First-principles data

With LAK + Landauer transport, we obtain for Ti substituting for Al at the Σ5 (310)[001] symmetric tilt grain boundary in θ-CuAl2 (boundary loaded with 2.2 solute atoms per nm²) (remark: the same calculation in r2SCAN missed its lab check on pure metals' clean boundaries; may include another fault beside the boundary; may not be converged) a ΔRA relative to the clean boundary of 0.321 fΩ m², an area-specific resistance of 0.845 fΩ m², an electron reflection coefficient R (mean) of 43.4 % and a Landauer–Büttiker conductance per unit area of 0.5137 ×10¹⁵ S/m².
Calculations on S solute at the Σ5 (310)[001] STGB in bcc W (interstitial solute, 6.3×10¹⁴ atoms/cm²) with PBEsol with spin–orbit coupling + Landauer transport (remark: the same calculation in r2SCAN missed its lab check on pure metals' clean boundaries; the solute changed the boundary's structure; may not be converged) yield a ΔRA relative to the clean boundary of 1.04 fΩ m², an area-specific resistance of 2.28 fΩ m², an electron reflection coefficient R (mean) of 64.8 % and a Landauer–Büttiker conductance per unit area of 0.2842 ×10¹⁵ S/m².